Relaxed structures from a DFT study of a neutral S atom on Si's site in H-covered Si(001)-2×1, strained by +3.0% in its plane

They can include metastable forms and reference structures, such as a clean host or a free molecule. Learned potentials proposed many of the starting structures, and made any amorphous part.

A slab (H48SSi223), relaxed in r2SCAN+rVV10 with the first 64 atoms held:
272
Lattice="15.836 0 0 0 15.836 0 0 0 32.5" pbc="T T F"
H 1.154 1.98 6
H 2.805 1.98 6
H 5.113 1.98 6
H 6.764 1.98 6
H 9.072 1.98 6
H 10.723 1.98 6
H 13.031 1.98 6
H 14.682 1.98 6
H 1.154 5.939 6
H 2.805 5.939 6
H 5.113 5.939 6
H 6.764 5.939 6
H 9.072 5.939 6
H 10.723 5.939 6
H 13.031 5.939 6
H 14.682 5.939 6
H 1.154 9.898 6
H 2.805 9.898 6
H 5.113 9.898 6
H 6.764 9.898 6
H 9.072 9.898 6
H 10.723 9.898 6
H 13.031 9.898 6
H 14.682 9.898 6
H 1.154 13.857 6
H 2.805 13.857 6
H 5.113 13.857 6
H 6.764 13.857 6
H 9.072 13.857 6
H 10.723 13.857 6
H 13.031 13.857 6
H 14.682 13.857 6
Si 0 1.98 6.942
Si 3.959 1.98 6.942
Si 7.918 1.98 6.942
Si 11.877 1.98 6.942
Si 0 5.939 6.942
Si 3.959 5.939 6.942
Si 7.918 5.939 6.942
Si 11.877 5.939 6.942
Si 0 9.898 6.942
Si 3.959 9.898 6.942
Si 7.918 9.898 6.942
Si 11.877 9.898 6.942
Si 0 13.857 6.942
Si 3.959 13.857 6.942
Si 7.918 13.857 6.942
Si 11.877 13.857 6.942
Si 0 0 8.273
Si 3.959 0 8.273
Si 7.918 0 8.273
Si 11.877 0 8.273
Si 0 3.959 8.273
Si 3.959 3.959 8.273
Si 7.918 3.959 8.273
Si 11.877 3.959 8.273
Si 0 7.918 8.273
Si 3.959 7.918 8.273
Si 7.918 7.918 8.273
Si 11.877 7.918 8.273
Si 0 11.877 8.273
Si 3.959 11.877 8.273
Si 7.918 11.877 8.273
Si 11.877 11.877 8.273
Si 1.98 0 9.598
Si 5.939 0 9.604
Si 9.897 0 9.597
Si 13.856 0 9.604
Si 1.98 3.959 9.598
Si 5.939 3.959 9.604
Si 9.897 3.959 9.597
Si 13.856 3.959 9.604
Si 1.98 7.918 9.598
Si 5.939 7.918 9.604
Si 9.897 7.918 9.597
Si 13.856 7.918 9.604
Si 1.98 11.877 9.598
Si 5.939 11.877 9.604
Si 9.897 11.877 9.597
Si 13.855 11.878 9.604
Si 1.981 1.979 10.923
Si 5.94 1.98 10.934
Si 9.897 1.979 10.921
Si 13.855 1.979 10.935
Si 1.98 5.938 10.923
Si 5.94 5.938 10.934
Si 9.897 5.938 10.922
Si 13.855 5.939 10.934
Si 1.981 9.898 10.923
Si 5.94 9.897 10.934
Si 9.897 9.898 10.921
Si 13.855 9.898 10.935
Si 1.981 13.857 10.925
Si 5.94 13.856 10.935
Si 9.895 13.856 10.921
Si 13.852 13.857 10.935
Si 0.007 1.978 12.255
Si 3.955 1.98 12.256
Si 7.926 1.979 12.257
Si 11.867 1.979 12.257
Si 0.007 5.939 12.255
Si 3.953 5.939 12.256
Si 7.926 5.938 12.257
Si 11.868 5.938 12.257
Si 0.007 9.899 12.255
Si 3.955 9.898 12.256
Si 7.927 9.897 12.257
Si 11.867 9.898 12.257
Si 0.005 13.857 12.253
Si 3.956 13.857 12.259
Si 7.926 13.856 12.259
Si 11.863 13.856 12.258
Si 3.955 0.001 13.586
Si 7.93 0.001 13.587
Si 11.859 0.001 13.586
Si 0.008 3.958 13.582
Si 3.951 3.959 13.584
Si 7.931 3.959 13.586
Si 11.864 3.959 13.584
Si 0.007 7.919 13.581
Si 3.951 7.918 13.584
Si 7.93 7.917 13.586
Si 11.863 7.919 13.584
Si 0.009 11.88 13.582
Si 3.956 11.876 13.586
Si 7.931 11.876 13.587
Si 11.86 11.876 13.586
Si 0.008 15.834 13.582
Si 5.945 0.002 14.895
Si 9.893 0.005 14.946
Si 1.979 3.956 14.929
Si 5.942 3.959 14.889
Si 9.897 3.959 14.941
Si 13.854 3.958 14.886
Si 1.979 7.921 14.929
Si 5.941 7.918 14.889
Si 9.897 7.918 14.94
Si 13.853 7.919 14.885
Si 1.982 11.881 14.928
Si 5.946 11.875 14.895
Si 9.894 11.873 14.946
Si 13.852 11.879 14.884
Si 1.982 15.832 14.928
Si 13.851 15.834 14.884
Si 5.945 1.984 16.214
Si 13.846 1.976 16.199
Si 5.942 5.939 16.205
Si 13.851 5.938 16.201
Si 5.945 9.893 16.214
Si 13.846 9.901 16.199
Si 5.95 13.857 16.213
Si 13.857 13.856 16.203
Si 1.972 1.973 16.263
Si 9.894 1.987 16.29
Si 1.973 5.938 16.261
Si 9.901 5.939 16.279
Si 1.972 9.903 16.262
Si 9.895 9.89 16.289
Si 1.993 13.856 16.272
Si 9.901 13.857 16.28
Si 15.79 1.969 17.548
Si 3.989 5.939 17.548
Si 15.79 9.908 17.548
Si 3.992 1.968 17.553
Si 7.875 1.995 17.597
Si 11.914 1.983 17.574
Si 7.884 5.938 17.571
Si 11.915 5.939 17.573
Si 15.795 5.938 17.555
Si 3.992 9.909 17.553
Si 7.876 9.882 17.596
Si 11.914 9.894 17.574
Si 4.011 13.857 17.575
Si 7.89 13.856 17.58
Si 11.918 13.857 17.571
Si 15.809 13.856 17.553
Si 4.027 0.004 18.902
Si 7.884 0.005 18.909
Si 11.936 0.002 18.898
Si 15.761 3.946 18.865
Si 3.973 3.953 18.861
Si 7.874 3.989 18.932
Si 11.923 3.962 18.905
Si 3.975 7.925 18.861
Si 7.875 7.887 18.932
Si 11.925 7.915 18.905
Si 15.762 7.93 18.866
Si 4.025 11.873 18.902
Si 7.883 11.871 18.908
Si 11.935 11.876 18.898
Si 15.796 11.882 18.881
Si 15.798 15.83 18.882
Si 9.914 0.008 20.125
Si 1.946 3.936 20.071
Si 1.948 7.939 20.071
Si 1.988 11.881 20.101
Si 9.913 11.87 20.124
Si 1.99 15.831 20.1
Si 9.91 3.978 20.15
Si 9.912 7.9 20.15
Si 5.961 0.014 20.341
Si 5.882 3.895 20.273
Si 13.86 3.96 20.327
Si 13.861 7.918 20.328
Si 5.884 7.984 20.271
Si 5.959 11.863 20.341
Si 13.876 11.882 20.318
Si 13.876 15.831 20.318
Si 1.877 5.938 21.293
Si 1.991 1.973 21.38
Si 9.927 1.987 21.415
Si 1.992 9.903 21.38
Si 9.927 9.891 21.415
Si 1.994 13.856 21.389
Si 9.914 13.857 21.397
Si 9.963 5.939 21.461
S 5.693 5.936 21.573
Si 5.974 1.995 21.736
Si 13.885 1.97 21.684
Si 13.875 5.939 21.703
Si 5.975 9.882 21.736
Si 13.886 9.907 21.685
Si 5.96 13.857 21.709
Si 13.874 13.857 21.695
Si 3.682 5.937 22.733
Si 0.154 1.975 22.877
Si 3.844 1.967 22.869
Si 8.102 2.009 22.931
Si 11.797 1.965 22.883
Si 0.134 5.938 22.861
Si 11.813 5.939 22.918
Si 0.155 9.902 22.877
Si 3.845 9.909 22.869
Si 8.102 9.87 22.931
Si 11.797 9.912 22.884
Si 0.149 13.856 22.88
Si 3.842 13.856 22.879
Si 8.074 13.857 22.893
Si 11.765 13.857 22.881
Si 8.28 5.939 23.058
Si 0.805 3.967 24.025
Si 3.225 3.971 23.986
Si 0.805 7.91 24.025
Si 3.226 7.905 23.985
Si 8.717 -0.001 24.066
Si 11.232 3.931 24.092
Si 11.232 7.946 24.093
Si 0.787 11.879 24.055
Si 3.203 11.88 24.055
Si 8.717 11.879 24.066
Si 11.137 11.883 24.06
Si 0.786 15.834 24.056
Si 3.203 15.832 24.055
Si 11.137 15.831 24.059
Si 8.826 3.942 24.162
Si 8.825 7.938 24.163
H 0.351 3.982 25.448
H 3.766 4.079 25.373
H 3.767 7.796 25.372
H 0.351 7.894 25.448
H 0.292 0.001 25.465
H 3.705 0.005 25.462
H 11.787 3.913 25.48
H 11.787 7.964 25.48
H 0.293 11.875 25.465
H 3.705 11.871 25.462
H 8.232 11.887 25.479
H 11.634 11.887 25.469
H 8.232 15.827 25.479
H 11.634 15.827 25.468
H 8.345 3.898 25.575
H 8.345 7.982 25.576

A slab (H48SSi223), relaxed in r2SCAN+rVV10 with the first 64 atoms held:
272
Lattice="15.836 0 0 0 15.836 0 0 0 32.5" pbc="T T F"
H 1.154 1.98 6
H 2.805 1.98 6
H 5.113 1.98 6
H 6.764 1.98 6
H 9.072 1.98 6
H 10.723 1.98 6
H 13.031 1.98 6
H 14.682 1.98 6
H 1.154 5.939 6
H 2.805 5.939 6
H 5.113 5.939 6
H 6.764 5.939 6
H 9.072 5.939 6
H 10.723 5.939 6
H 13.031 5.939 6
H 14.682 5.939 6
H 1.154 9.898 6
H 2.805 9.898 6
H 5.113 9.898 6
H 6.764 9.898 6
H 9.072 9.898 6
H 10.723 9.898 6
H 13.031 9.898 6
H 14.682 9.898 6
H 1.154 13.857 6
H 2.805 13.857 6
H 5.113 13.857 6
H 6.764 13.857 6
H 9.072 13.857 6
H 10.723 13.857 6
H 13.031 13.857 6
H 14.682 13.857 6
Si 0 1.98 6.942
Si 3.959 1.98 6.942
Si 7.918 1.98 6.942
Si 11.877 1.98 6.942
Si 0 5.939 6.942
Si 3.959 5.939 6.942
Si 7.918 5.939 6.942
Si 11.877 5.939 6.942
Si 0 9.898 6.942
Si 3.959 9.898 6.942
Si 7.918 9.898 6.942
Si 11.877 9.898 6.942
Si 0 13.857 6.942
Si 3.959 13.857 6.942
Si 7.918 13.857 6.942
Si 11.877 13.857 6.942
Si 0 0 8.273
Si 3.959 0 8.273
Si 7.918 0 8.273
Si 11.877 0 8.273
Si 0 3.959 8.273
Si 3.959 3.959 8.273
Si 7.918 3.959 8.273
Si 11.877 3.959 8.273
Si 0 7.918 8.273
Si 3.959 7.918 8.273
Si 7.918 7.918 8.273
Si 11.877 7.918 8.273
Si 0 11.877 8.273
Si 3.959 11.877 8.273
Si 7.918 11.877 8.273
Si 11.877 11.877 8.273
Si 1.98 0.001 9.599
Si 5.939 0.001 9.604
Si 9.898 0.001 9.598
Si 13.856 0.001 9.604
Si 1.979 3.96 9.598
Si 5.939 3.96 9.604
Si 9.897 3.96 9.597
Si 13.856 3.96 9.604
Si 1.98 7.917 9.598
Si 5.939 7.917 9.604
Si 9.898 7.917 9.597
Si 13.856 7.917 9.604
Si 1.979 11.876 9.599
Si 5.939 11.876 9.604
Si 9.897 11.876 9.598
Si 13.856 11.876 9.604
Si 1.979 1.983 10.924
Si 5.939 1.981 10.934
Si 9.897 1.981 10.922
Si 13.855 1.981 10.934
Si 1.979 5.939 10.925
Si 5.939 5.939 10.935
Si 9.897 5.939 10.923
Si 13.856 5.939 10.935
Si 1.98 9.894 10.924
Si 5.94 9.896 10.934
Si 9.898 9.896 10.922
Si 13.856 9.896 10.934
Si 1.979 13.857 10.923
Si 5.94 13.857 10.933
Si 9.897 13.856 10.922
Si 13.855 13.856 10.933
Si 0.005 1.983 12.257
Si 3.954 1.984 12.257
Si 7.926 1.981 12.257
Si 11.869 1.982 12.257
Si 0.005 5.938 12.258
Si 3.954 5.939 12.258
Si 7.926 5.938 12.257
Si 11.869 5.939 12.257
Si 0.005 9.893 12.257
Si 3.954 9.894 12.257
Si 7.926 9.895 12.257
Si 11.869 9.896 12.257
Si 0.005 13.856 12.255
Si 3.954 13.857 12.255
Si 7.926 13.856 12.256
Si 11.869 13.857 12.256
Si 0.007 0.002 13.58
Si 3.952 0.003 13.58
Si 7.929 0.001 13.582
Si 11.866 0.001 13.582
Si 0.006 3.961 13.589
Si 3.953 3.962 13.589
Si 7.929 3.96 13.587
Si 11.866 3.961 13.588
Si 0.006 7.915 13.589
Si 3.953 7.916 13.589
Si 7.929 7.916 13.588
Si 11.866 7.917 13.588
Si 0.007 11.874 13.58
Si 3.952 11.875 13.58
Si 7.929 11.876 13.582
Si 11.866 11.876 13.582
Si 1.979 0 14.925
Si 5.94 0.003 14.886
Si 9.897 0.001 14.933
Si 13.855 0.003 14.886
Si 1.98 3.959 14.932
Si 5.944 3.962 14.897
Si 9.898 3.96 14.939
Si 13.851 3.962 14.898
Si 1.979 7.918 14.932
Si 5.944 7.915 14.898
Si 9.897 7.917 14.939
Si 13.851 7.915 14.898
Si 1.98 11.877 14.925
Si 5.94 11.874 14.886
Si 9.898 11.876 14.934
Si 13.855 11.874 14.886
Si 5.943 1.981 16.212
Si 13.853 1.981 16.212
Si 5.949 5.938 16.225
Si 13.846 5.939 16.225
Si 5.942 9.896 16.212
Si 13.852 9.896 16.212
Si 5.936 13.857 16.196
Si 13.859 13.857 16.196
Si 1.98 1.976 16.263
Si 9.898 1.979 16.275
Si 1.979 5.938 16.269
Si 9.897 5.938 16.281
Si 1.979 9.901 16.263
Si 9.897 9.897 16.275
Si 1.979 13.856 16.261
Si 9.897 13.856 16.27
Si 3.992 1.973 17.556
Si 7.893 1.981 17.575
Si 11.903 1.981 17.575
Si 15.804 1.973 17.556
Si 3.994 5.938 17.564
Si 7.897 5.939 17.591
Si 11.898 5.939 17.591
Si 15.801 5.939 17.564
Si 3.991 9.904 17.556
Si 7.892 9.896 17.575
Si 11.902 9.896 17.575
Si 15.803 9.904 17.556
Si 3.993 13.856 17.554
Si 7.875 13.857 17.554
Si 11.92 13.856 17.554
Si 15.802 13.857 17.554
Si 4.001 3.952 18.879
Si 7.88 3.953 18.913
Si 11.914 3.953 18.913
Si 15.794 3.952 18.879
Si 4.001 7.925 18.88
Si 7.881 7.924 18.913
Si 11.914 7.924 18.913
Si 15.794 7.925 18.88
Si 4.006 11.882 18.884
Si 7.866 11.886 18.887
Si 11.929 11.885 18.887
Si 15.789 11.882 18.884
Si 4.006 15.831 18.884
Si 7.866 15.828 18.888
Si 11.929 15.827 18.887
Si 15.789 15.831 18.884
Si 9.897 3.779 20.127
Si 1.979 3.953 20.102
Si 1.98 7.924 20.102
Si 9.898 8.099 20.128
Si 1.98 11.882 20.1
Si 9.897 11.934 20.087
Si 1.979 15.831 20.1
Si 9.898 15.78 20.087
Si 5.929 3.937 20.303
Si 13.865 3.938 20.304
Si 5.93 7.939 20.304
Si 13.866 7.94 20.303
Si 5.934 11.887 20.315
Si 13.861 11.887 20.316
Si 5.933 15.825 20.316
Si 13.861 15.826 20.316
S 9.897 5.935 21.246
Si 9.897 1.863 21.389
Si 1.979 1.973 21.383
Si 1.98 5.938 21.375
Si 1.98 9.904 21.383
Si 9.898 10.015 21.388
Si 1.979 13.856 21.388
Si 9.897 13.857 21.388
Si 5.939 5.938 21.619
Si 13.856 5.938 21.619
Si 5.933 1.964 21.684
Si 13.862 1.965 21.684
Si 5.933 9.912 21.684
Si 13.862 9.913 21.684
Si 5.94 13.856 21.698
Si 13.855 13.857 21.698
Si 8.091 5.937 22.753
Si 11.704 5.938 22.753
Si 8.048 1.932 22.853
Si 11.747 1.932 22.853
Si 0.134 1.972 22.874
Si 3.825 1.973 22.874
Si 0.12 5.938 22.87
Si 3.839 5.939 22.87
Si 0.134 9.904 22.874
Si 3.825 9.904 22.874
Si 8.048 9.945 22.852
Si 11.747 9.945 22.852
Si 0.132 13.856 22.878
Si 3.827 13.857 22.878
Si 8.054 13.856 22.878
Si 11.741 13.857 22.878
Si 8.707 3.952 23.898
Si 11.088 3.952 23.897
Si 8.707 7.923 23.895
Si 11.088 7.924 23.895
Si 0.768 3.958 24.039
Si 3.191 3.959 24.04
Si 0.768 7.918 24.04
Si 3.191 7.919 24.039
Si 0.77 11.879 24.055
Si 3.189 11.88 24.055
Si 8.689 11.892 24.058
Si 11.105 11.892 24.058
Si 0.77 15.833 24.055
Si 3.189 15.834 24.055
Si 8.689 15.82 24.058
Si 11.105 15.821 24.059
H 8.165 4.104 25.283
H 11.63 4.104 25.282
H 8.165 7.771 25.28
H 11.629 7.772 25.281
H 0.274 0.002 25.464
H 3.685 0.002 25.464
H 0.282 3.964 25.452
H 3.677 3.964 25.453
H 0.282 7.913 25.452
H 3.677 7.913 25.452
H 0.274 11.874 25.464
H 3.685 11.875 25.464
H 8.185 11.887 25.465
H 11.61 11.887 25.465
H 8.185 15.826 25.465
H 11.61 15.826 25.465

A slab (H48SSi223), relaxed in r2SCAN+rVV10 with the first 64 atoms held:
272
Lattice="15.836 0 0 0 15.836 0 0 0 32.5" pbc="T T F"
H 1.154 1.98 6
H 2.805 1.98 6
H 5.113 1.98 6
H 6.764 1.98 6
H 9.072 1.98 6
H 10.723 1.98 6
H 13.031 1.98 6
H 14.682 1.98 6
H 1.154 5.939 6
H 2.805 5.939 6
H 5.113 5.939 6
H 6.764 5.939 6
H 9.072 5.939 6
H 10.723 5.939 6
H 13.031 5.939 6
H 14.682 5.939 6
H 1.154 9.898 6
H 2.805 9.898 6
H 5.113 9.898 6
H 6.764 9.898 6
H 9.072 9.898 6
H 10.723 9.898 6
H 13.031 9.898 6
H 14.682 9.898 6
H 1.154 13.857 6
H 2.805 13.857 6
H 5.113 13.857 6
H 6.764 13.857 6
H 9.072 13.857 6
H 10.723 13.857 6
H 13.031 13.857 6
H 14.682 13.857 6
Si 0 1.98 6.942
Si 3.959 1.98 6.942
Si 7.918 1.98 6.942
Si 11.877 1.98 6.942
Si 0 5.939 6.942
Si 3.959 5.939 6.942
Si 7.918 5.939 6.942
Si 11.877 5.939 6.942
Si 0 9.898 6.942
Si 3.959 9.898 6.942
Si 7.918 9.898 6.942
Si 11.877 9.898 6.942
Si 0 13.857 6.942
Si 3.959 13.857 6.942
Si 7.918 13.857 6.942
Si 11.877 13.857 6.942
Si 0 0 8.273
Si 3.959 0 8.273
Si 7.918 0 8.273
Si 11.877 0 8.273
Si 0 3.959 8.273
Si 3.959 3.959 8.273
Si 7.918 3.959 8.273
Si 11.877 3.959 8.273
Si 0 7.918 8.273
Si 3.959 7.918 8.273
Si 7.918 7.918 8.273
Si 11.877 7.918 8.273
Si 0 11.877 8.273
Si 3.959 11.877 8.273
Si 7.918 11.877 8.273
Si 11.877 11.877 8.273
Si 1.981 -0.001 9.598
Si 5.939 0 9.604
Si 9.897 0 9.597
Si 13.856 0 9.604
Si 1.98 3.958 9.598
Si 5.938 3.959 9.604
Si 9.897 3.959 9.597
Si 13.856 3.959 9.604
Si 1.98 7.919 9.598
Si 5.939 7.918 9.604
Si 9.897 7.918 9.597
Si 13.856 7.918 9.604
Si 1.981 11.878 9.598
Si 5.939 11.877 9.604
Si 9.897 11.877 9.597
Si 13.856 11.878 9.604
Si 1.981 1.978 10.923
Si 5.938 1.979 10.934
Si 9.896 1.979 10.922
Si 13.856 1.979 10.934
Si 1.981 5.938 10.922
Si 5.938 5.939 10.934
Si 9.896 5.939 10.921
Si 13.857 5.939 10.934
Si 1.981 9.899 10.923
Si 5.938 9.898 10.934
Si 9.896 9.898 10.922
Si 13.856 9.898 10.934
Si 1.984 13.856 10.927
Si 5.939 13.857 10.935
Si 9.895 13.857 10.923
Si 13.856 13.857 10.935
Si 0.008 1.977 12.254
Si 3.953 1.979 12.258
Si 7.924 1.979 12.257
Si 11.868 1.978 12.254
Si 0.008 5.938 12.254
Si 3.953 5.939 12.258
Si 7.924 5.938 12.256
Si 11.868 5.939 12.254
Si 0.008 9.899 12.255
Si 3.953 9.898 12.258
Si 7.924 9.898 12.257
Si 11.868 9.899 12.254
Si 0.008 13.856 12.256
Si 3.959 13.857 12.265
Si 7.923 13.856 12.26
Si 11.866 13.857 12.256
Si 0.012 -0.001 13.584
Si 3.955 0.003 13.593
Si 7.925 0.001 13.588
Si 11.862 0 13.584
Si 0.014 3.957 13.58
Si 3.95 3.958 13.586
Si 7.925 3.959 13.584
Si 11.865 3.959 13.581
Si 0.014 7.919 13.58
Si 3.95 7.919 13.586
Si 7.925 7.918 13.584
Si 11.865 7.919 13.58
Si 0.012 11.877 13.584
Si 3.955 11.874 13.593
Si 7.925 11.876 13.588
Si 11.862 11.878 13.584
Si 1.982 0 14.936
Si 5.944 0.008 14.906
Si 9.892 0 14.938
Si 1.981 3.959 14.935
Si 5.938 3.96 14.894
Si 9.895 3.958 14.932
Si 13.857 3.955 14.879
Si 1.981 7.919 14.935
Si 5.938 7.918 14.894
Si 9.895 7.919 14.932
Si 13.857 7.922 14.879
Si 1.982 11.877 14.936
Si 5.944 11.87 14.906
Si 9.892 11.877 14.938
Si 13.854 11.881 14.884
Si 13.854 15.832 14.884
Si 5.944 1.992 16.23
Si 13.858 1.976 16.197
Si 5.929 5.939 16.211
Si 13.866 5.939 16.187
Si 5.944 9.885 16.23
Si 13.858 9.901 16.197
Si 5.936 13.857 16.215
Si 13.852 13.856 16.207
Si 1.986 1.979 16.273
Si 9.891 1.982 16.275
Si 1.985 5.939 16.272
Si 9.893 5.938 16.267
Si 1.986 9.898 16.273
Si 9.891 9.895 16.275
Si 1.979 13.857 16.274
Si 9.89 13.856 16.277
Si 11.921 5.938 17.538
Si 3.994 1.988 17.582
Si 7.895 1.994 17.6
Si 11.911 1.968 17.555
Si 15.8 1.972 17.556
Si 3.992 5.938 17.582
Si 7.876 5.939 17.564
Si 15.802 5.939 17.557
Si 3.994 9.889 17.582
Si 7.894 9.883 17.6
Si 11.911 9.908 17.555
Si 15.8 9.905 17.556
Si 3.991 13.856 17.573
Si 7.877 13.857 17.577
Si 11.906 13.856 17.568
Si 15.796 13.856 17.565
Si 4.002 0.001 18.899
Si 7.857 0.003 18.909
Si 11.921 0 18.896
Si 15.78 -0.002 18.892
Si 4.011 3.965 18.918
Si 7.852 3.996 18.933
Si 11.961 3.961 18.862
Si 15.793 3.952 18.873
Si 4.011 7.911 18.918
Si 7.852 7.881 18.933
Si 11.961 7.916 18.862
Si 15.794 7.925 18.873
Si 4.003 11.876 18.9
Si 7.857 11.875 18.909
Si 11.921 11.877 18.896
Si 15.782 11.878 18.892
Si 1.971 0.001 20.113
Si 9.889 0.013 20.11
Si 9.937 3.949 20.055
Si 1.966 3.959 20.11
Si 1.966 7.918 20.109
Si 9.938 7.928 20.056
Si 1.972 11.876 20.113
Si 9.89 11.865 20.11
Si 5.924 0.006 20.342
Si 13.873 3.946 20.308
Si 13.873 7.931 20.308
Si 5.924 11.871 20.342
Si 13.851 11.879 20.327
Si 13.85 15.833 20.326
Si 5.928 3.995 20.381
Si 5.928 7.881 20.381
S 9.998 5.939 21.258
Si 1.966 1.982 21.395
Si 9.88 2.002 21.407
Si 1.912 5.939 21.388
Si 1.966 9.896 21.395
Si 9.88 9.876 21.407
Si 1.97 13.857 21.394
Si 9.889 13.857 21.398
Si 13.851 5.939 21.645
Si 5.923 1.988 21.709
Si 13.846 1.977 21.695
Si 5.923 9.889 21.709
Si 13.846 9.9 21.695
Si 5.927 13.857 21.707
Si 13.846 13.857 21.703
Si 5.927 5.938 21.807
Si 11.702 5.939 22.744
Si 3.762 5.938 22.849
Si 0.116 1.978 22.88
Si 3.806 1.99 22.892
Si 8.032 2.01 22.889
Si 11.732 1.997 22.879
Si 0.084 5.938 22.889
Si 0.116 9.899 22.88
Si 3.806 9.886 22.892
Si 8.031 9.867 22.889
Si 11.732 9.881 22.879
Si 0.122 13.857 22.883
Si 3.813 13.857 22.89
Si 8.041 13.856 22.887
Si 11.734 13.857 22.889
Si 7.255 5.938 23.787
Si 8.671 0.016 24.04
Si 11.021 3.999 23.954
Si 11.021 7.879 23.954
Si 8.67 11.862 24.04
Si 0.754 0 24.058
Si 3.173 0.004 24.06
Si 11.088 0.013 24.052
Si 0.736 3.957 24.056
Si 3.155 3.976 24.056
Si 8.601 3.98 24.114
Si 0.736 7.92 24.057
Si 3.156 7.901 24.057
Si 8.601 7.897 24.113
Si 0.754 11.876 24.058
Si 3.173 11.873 24.06
Si 11.088 11.866 24.052
H 11.637 4.183 25.305
H 11.636 7.695 25.305
H 0.255 0 25.466
H 3.663 0.002 25.471
H 8.181 0.023 25.45
H 11.583 0.02 25.461
H 0.228 3.952 25.461
H 3.64 3.983 25.467
H 0.228 7.925 25.461
H 3.641 7.893 25.468
H 0.255 11.877 25.466
H 3.662 11.875 25.471
H 8.18 11.854 25.451
H 11.583 11.858 25.461
H 8.425 3.636 25.56
H 8.424 8.241 25.559
